Computed values

Task: estimate the HSE06 result for In2Ga2PSbAs2 (C2) (remark: doubtful: it includes the strain energy of another functional's geometry).
Answer: formation energy referenced to the C2 phases of In₂Ga₂PAs₃ and In₂Ga₂PSb₃ 7.691 meV atom⁻¹